Simulation summary

| Formula | Symmetry | Theory | Hole eff. mass (directional harmonic avg.) [m0] |
|---|---|---|---|
| ZrSnPtSe5S | Cm, #8 | MS1 | 0.455 |